First-principles data

Pd2Au5Zn in Pbam
functional: r2SCAN meta-GGA
magnetic moment: 0.0 μB per atom

Zr4O5N2 in I4cm
functional: r²SCAN+rVV10
magnetic moment: 0.0 μB per atom

β-BiFeO3 in Pnma
functional: r²SCAN+U+rVV10
magnetic moment: 0.0 μB per atom
lab value: BiFeO3 (perovskite): saturation moment per atom = 0.01 μB (in a saturating field, 5 K, weak ferromagnetism of canted antiferromagnet, epitaxial film, SQUID magnetometry)

SrMg2As2 in P-3m1
functional: r²SCAN+rVV10
magnetic moment: 0.0 μB per atom

La5Sb4S in I4/m
functional: r²SCAN+rVV10
magnetic moment: 0.0 μB per atom

FeB2O4 in P21/c
functional: r2SCAN meta-GGA
magnetic moment: 0.0 μB per atom

Gd2ZrO5 in Cmcm
functional: r2SCAN meta-GGA
magnetic moment: 0.0 μB per atom

Ta5Te2 in I4/mmm
functional: rev-vdW-DF2
magnetic moment: 0.0 μB per atom